Computed values

At the GGA-PBEsol level, Ge_Ga in In2GaAlAs4 (R3m) (substituted fraction x = 1/4) shows a substitution energy E_sub of 1.06 eV.
According to GGA-PBE, TiAl2GaO6 (R3) has a largest atomic spin magnetic moment of 0.773 μB.